First-principles data

Al3GaP4 (P-43m, no. 215) / PET-OMAD-S+D3(BJ) (machine-learned potential) / mixing energy relative to AlP and GaP in the F-43m structure 3.087 meV/atom
AlGaP2 (P-4m2, no. 115) / DFT-r2SCAN / mixing energy relative to AlP and GaP in the F-43m structure 3.641 meV/atom
AlGa3P4 (P-43m, no. 215) / revPBE (remark: doubtful: it includes the strain energy of another functional's geometry) / mixing energy relative to AlP and GaP in the F-43m structure 1.186 meV/atom